Simulation summary

Formula; Case; Theory; Remark; ΔEB(Mg 2p3/2) relative to the substrate line [eV]; Mg 2p3/2 CLS in the initial-state approximation, relative to the substrate peak [eV]; Relaxation contribution to the Mg 2p3/2 chemical shift with respect to the substrate peak [eV]
bare MgO(100); "surface Mg atom (bonded to 5 O, and to Cl of the adsorbate; 0.1 Å above the adsorbate-free surface's top heavy atom; one of 4 alike) beside intact adsorbed ZrCl4, coverage 0.71 per nm²"; r²SCAN ΔSCF on r²SCAN+rVV10 geometries; "its lab check passed, but had no case like this; a bond of the surface opens"; 0.91; 0.77; 0.14